Calculated properties

H interstitial defect in a low-density amorphous InGaZnO4 network (5.24 g cm⁻³) (independent structural model 6 with 168 atoms) was studied in HSE06 (relaxed in HSE06) (remark: a learned potential made the glass; the activation energy is too high, to judge by measurements), where its migration energy for long-range transport measured from the global-minimum site, charge state +1 equals 1.45 eV.